DFT (r2SCAN) predicts that a (100)-oriented film of Ru1 V1 W1 (approximately 8 Å thick, with Os on the outermost Ru sites) has a vacuum work function of 4.0 eV. HLE17 predicts that an Oᵢ (q = 0) center in Fr1 Li1 O4 W1 (space group I4̄, No. 82) (28-site supercell) has a total spin magnetic moment of the cell of 2 Bohr magnetons and a largest atomic spin magnetic moment of 1.559 Bohr magnetons.